At the HSE06 on r2SCAN geometries level, an O atom (bonded to 4 Ga; 3.54 Å from the defect) at an O vacancy holding one H (charge -1; as H on metal; the missing O was bonded to 2 Ga and 1 Zn; nearest metals Ga at 1.4 Å, Ga at 1.8 Å, Zn at 2.8 Å, Ga at 3.2 Å and Ga at 3.3 Å) in a-GaZnO (Ga:Zn = 5:1) (remark: such values missed their lab check; a learned potential made the glass; metals trap two of the electrons) shows a ¹⁷O quadrupolar coupling constant C_Q of -2.18 MHz. At the HSE06 on r2SCAN geometries level, an O atom (bonded to 1 Ga and 3 Zn; 3.87 Å from the defect) at an O vacancy with one H 2.8 Å away (charge -1; as H on metal; the missing O was bonded to 1 Ga and 2 Zn; the metals nearest to the vacant site are Zn at 1.5 Å, Ga at 1.6 Å, Zn at 1.9 Å, Zn at 3.2 Å and Zn at 3.5 Å) in amorphous Ga-Zn oxide (Ga:Zn = 1:5) (remark: such values missed their lab check; a learned potential made the glass; metals trap two of the electrons, and in HSE06 such forms are almost never as stable as charge +1) shows a ¹⁷O quadrupolar coupling constant C_Q of 2.77 MHz. At the LAK on r2SCAN geometries level, an O atom (bonded to 2 In and 1 Ga; 2.99 Å from the defect) at an O vacancy holding one H (charge +1; as H on metal; the missing O was bonded to 2 In and 1 Ga; nearest metals In at 1.9 Å, Ga at 2.0 Å, In at 2.5 Å, In at 3.4 Å and In at 3.4 Å) in a-InGaO (In:Ga = 2:1) (remark: such values missed their lab check; a learned potential made the glass) shows a ¹⁷O quadrupolar coupling constant C_Q of 3.88 MHz. According to LAK on r2SCAN geometries, an O atom (neighbours Ga at 1.89 Å (which has 5 O), In at 2.15 Å (5 O), In at 2.16 Å (6 O); 2.78 Å from the defect) at interstitial H (charge -1; as H on metal; nearest metals Zn at 1.9 Å, In at 1.9 Å, Zn at 2.1 Å, Zn at 2.2 Å and In at 3.4 Å) in amorphous In-Ga-Zn-O (In:Ga:Zn = 2:1:3) (remark: such values missed their lab check; a learned potential made the glass; usually not the lowest form at this charge; includes a lasting rearrangement of the glass) has a ¹⁷O quadrupolar coupling constant C_Q of -3.49 MHz and a quadrupole asymmetry parameter η of 0.34.